First-principles data

At the LDA level, Rb3TaSe2Po2 (Fmm2, #42) (remark: without LO-TO splitting) shows a highest-frequency Γ mode without LO–TO splitting of 284 cm-1.
At the MACE-MPA-0 (machine-learned potential) level, Pd6AuZn2 (Fmmm) (remark: without LO-TO splitting) shows a highest-frequency Γ mode without LO–TO splitting of 181 cm-1.
At the MACE-MPA-0+D3(BJ) (machine-learned potential) level, Sn2ZnO3 (Pmn21, #31) (remark: without LO-TO splitting) shows a highest-frequency Γ mode without LO–TO splitting of 564 cm-1.
At the PBEsol level, Ga2AlAsSe3 (Cm) (remark: without LO-TO splitting) shows a highest-frequency Γ mode without LO–TO splitting of 413 cm-1.
At the PBEsol level, CuIn2AsS2 (I-4m2, #119) (remark: without LO-TO splitting) shows a highest-frequency Γ mode without LO–TO splitting of 303 cm-1.
According to PBEsol, Ca6Mg2N (Fm-3m, #225) (remark: without LO-TO splitting) has a highest-frequency Γ mode without LO–TO splitting of 320 cm-1.
At the PET-OMat-S (machine-learned potential) level, CaCoMnGe2 (I-4m2) (remark: without LO-TO splitting) shows a highest-frequency Γ mode without LO–TO splitting of 279 cm-1.
At the PET-OMat-S (machine-learned potential) level, LaPd4Sn2 (I4/mcm, #140) (remark: without LO-TO splitting) shows a highest-frequency Γ mode without LO–TO splitting of 210 cm-1.
At the LDA level, Rb2CaBr4 (C2/m, #12) (remark: without LO-TO splitting) shows a highest-frequency Γ mode without LO–TO splitting of 221 cm-1.
According to MACE-MPA-0+D3(BJ) (machine-learned potential), WMoSe2Te2 (Cm, #8) (remark: without LO-TO splitting) has a highest-frequency Γ mode without LO–TO splitting of 268 cm-1.
According to PBEsol, SrYGa4 (I-4m2) (remark: without LO-TO splitting) has a highest-frequency Γ mode without LO–TO splitting of 253 cm-1.
According to r2SCAN, Fe5Ni6Ge (Immm) (remark: without LO-TO splitting) has a highest-frequency Γ mode without LO–TO splitting of 291 cm-1.
At the PBEsol level, VMo4Ir5 (P4/mmm) (remark: without LO-TO splitting) shows a highest-frequency Γ mode without LO–TO splitting of 285 cm-1.
At the r2SCAN level, BaSrMg2Bi4 (I4mm, #107) (remark: without LO-TO splitting) shows a highest-frequency Γ mode without LO–TO splitting of 257 cm-1.
According to PET-OMat-S (machine-learned potential), La4SSe5 (Immm, #71) (remark: without LO-TO splitting) has a highest-frequency Γ mode without LO–TO splitting of 224 cm-1.
At the PET-OMat-S (machine-learned potential) level, Y2RuFe3 (P63/mmc, #194) (remark: without LO-TO splitting) shows a highest-frequency Γ mode without LO–TO splitting of 234 cm-1.
At the PBEsol level, SrMg3Cu (P21/m, #11) (remark: without LO-TO splitting) shows a highest-frequency Γ mode without LO–TO splitting of 273 cm-1.
At the PET-OMAD-S (machine-learned potential) level, BaSrAg2Zn2 (P-3m1, #164) (remark: without LO-TO splitting) shows a highest-frequency Γ mode without LO–TO splitting of 170 cm-1.
According to PBEsol, Ti3VCo4 (P4/mmm, #123) (remark: without LO-TO splitting) has a highest-frequency Γ mode without LO–TO splitting of 328 cm-1.
At the PET-MAD-S 1.6 (machine-learned potential) level, Mg2Pb3S3Se2 (R-3m) (remark: without LO-TO splitting) shows a highest-frequency Γ mode without LO–TO splitting of 316 cm-1.
At the PET-OMAD-S (machine-learned potential) level, Pb2AuI7 (P-1, #2) (remark: without LO-TO splitting) shows a highest-frequency Γ mode without LO–TO splitting of 187 cm-1.
At the PBEsol level, BaGa2Ge2 (Cmcm, #63) (remark: without LO-TO splitting) shows a highest-frequency Γ mode without LO–TO splitting of 247 cm-1.
At the PET-OMat-S (machine-learned potential) level, Nb4SiBi2 (I4/mcm, #140) (remark: without LO-TO splitting) shows a highest-frequency Γ mode without LO–TO splitting of 453 cm-1.
At the PET-OMat-S (machine-learned potential) level, BaRh2In (R-3m) (remark: without LO-TO splitting) shows a highest-frequency Γ mode without LO–TO splitting of 199 cm-1.